Simulation summary

r2SCAN + transition-state theory with r2SCAN vibrations run on Si vacancy on the Mo/Si-terminated (110) surface of C11b MoSi2, non-reconstructed surface (remark: this method missed its lab check on pure metals' adatoms; this ideal face wouldn't be stable in equilibrium; may not be converged with the cell's size) finished: common logarithm of the surface mass-transport product δD (cm³/s) across [-110] in stoichiometric material at 100 °C = -34.9, common logarithm of the surface mass-transport product δD (cm³/s) across [-110] in stoichiometric material at 300 °C = -26.3, common logarithm of the surface mass-transport product δD (cm³/s) across [-110] in stoichiometric material at 400 °C = -23.9